Calculated properties

With r2SCAN+U with independent particles and r2SCAN+U's gap, at long wavelengths, we obtain for FeMoO3 [No. 12] a long-wavelength birefringence in the independent-particle approximation of 0.180 and an index of refraction n(λ → ∞) at the independent-particle level of 2.50. With the Bethe-Salpeter equation (on r2SCAN's bands, from G0W0's gap), with any spin-orbit correction, we obtain for AgMg2AlS4 [I-42m] an excitation energy of the lowest optically active exciton, including any spin-orbit correction of 4.12 eV. With r²SCAN, we obtain for the (211) facet of Lu2Sc2C3 [No. 199] (remark: may be polar) a specific surface energy of 1.83 J/m2. With a photodiode's simulation (drift-diffusion, with HSE06's gap and AMSET on r2SCAN's bands), we obtain for Y4In2O9 [No. 36] (wavelength: 213, thickness: 1200, diameter: 40, bias: 3, gap: HSE06, bands: semilocal) a photodetector bandwidth of 10.72 GHz, a quantum efficiency η at λ = 213 nm of 100 %, a bandwidth-efficiency product of 10.72 GHz and a saturation photocurrent per unit area of 1426.5 A/cm². With r²SCAN, we obtain for Fe3S [No. 129] (remark: the magnetic order is undecided) a largest atomic magnetic moment of 2.89 μ_B, a net magnetization of 1.60 T, a modulus of the electron spin polarization P(EF) of 6 % and an energetic preference for ferromagnetism over the lowest-lying alternative ordering of 2 meV per magnetic atom. Calculations on Cs4Pt3S5 [No. 167] with r²SCAN yield a computed band gap of 1.97 eV. Calculations on Na3CaFe2(PO4)3 [No. 15] with r2SCAN+U yield a modulus of rigidity of 36 GPa and a Young's modulus of 94 GPa. Calculations on ZrGe2O6 [No. 162] (temperature: 300) with r²SCAN yield a largest principal value of the r2SCAN BTE lattice thermal conductivity tensor at 300 K of 17.77 W m⁻¹ K⁻¹, a Tr(κL)/3 of the isotopically pure material at 300 K (BTE, r2SCAN functional) of 17.58 W m⁻¹ K⁻¹, a r2SCAN BTE 4ph share of heat-carrying phonon scattering at T = 300 K of 2.0 %, a phonon mean free path at 50% cumulative lattice thermal conductivity at 300 K (BTE, r2SCAN) of 54.0 nm, an a-axis lattice thermal conductivity at 300 K (r2SCAN, phonon BTE) of 17.77 W m⁻¹ K⁻¹ and a b-axis lattice thermal conductivity at 300 K from the Boltzmann transport equation with r2SCAN of 17.77 W m⁻¹ K⁻¹. Calculations on LiBaSb [P63/mmc] with Meep, on r2SCAN with the gap of HSE06 yield an extinction ratio of the wire grid at 365 nm of 18.2 dB and a 365 nm transmittance as a wire-grid polarizer of 67 %. Calculations on AgBiSe2 [No. 227] (temperature: 600, bands: hse06, carriers: electrons, doping: 19) with strained cells' stresses (r2SCAN+rVV10) yield a longitudinal elastic modulus (AMSET input) of 94 GPa. Calculations on Na3GaVO4 [No. 156] with r²SCAN yield a modulus of rigidity of 26 GPa and a Young's modulus of 70 GPa. Calculations on CdV2O4 [I41/a] (temperature: 300) with r2SCAN+U yield a Γ_4ph/Γ_total of heat-carrying phonons (r²SCAN+U, T = 300 K) of 4 % and a phonon mean free path at 50% cumulative lattice thermal conductivity at 300 K (BTE, r2SCAN+U) of 61.6 nm.